Computed values

crystal	theory	remark	activation energy relative to the separately adsorbed reactants [eV]
the reaction MoO2(CH3)Cl* + H* → MoO2Cl* + CH4* on Mo(110)	r2SCAN+rVV10//rev-vdW-DF2	the same calculation in rev-vdW-DF2 missed its lab check; the saddle is only one stage's, and another may be higher; DFT didn't follow the whole path	1.14